Simulation summary

Formula	Space group	Case	Functional	Result
SrTe2O7	P212121, no. 19	-	r2SCANh	calculated band-gap energy 3.3 eV
Ba4Cd4Ge19	I-43m, no. 217	-	r2SCAN	net magnetization 0.0 μ_B/atom
CsHf2Zr2N5	R-3m, no. 166	-	r2SCAN	compression modulus 166 GPa
KSc9Zr4O2	P-6m2, no. 187	-	r2SCAN	average volume per atom 22 Å³/atom
ScTaC	Imma, no. 74	(110) surface	r2SCAN	surface energy σ 1.9 J/m2
YCo2B2	I4/mmm, no. 139	-	r2SCAN	net magnetization 0.0 μ_B/atom
Cd6ZnSb2Te4	C2/c	-	r2SCAN+rVV10	compression modulus 43 GPa
Ca12Te4O25	P1, no. 1	-	HSE06	calculated band-gap energy 4.5 eV
NiIrGa3	P3m1, no. 156	-	r2SCAN	calculated density 10.32 g cm⁻³; energy above the lowest-energy combination of other phases 42 meV per atom; atomization energy per atom 4.49 eV per atom; density of states at the Fermi level 0.37 per eV per atom
Cd4ZnBe3S8	P1, no. 1	(120) surface	r2SCAN+rVV10	surface energy σ 0.6 J/m2
RhTc2O6	P-31m	(10-10) surface	r2SCAN	surface energy σ 1.4 J/m2
rocksaline MgWN2	-	Mg-site Li (LiMg)	the study of a defect (r2SCAN, against HSE06's band edges)	defect formation energy E_f (E_F at midgap, most favorable chemical potentials) -1.43 eV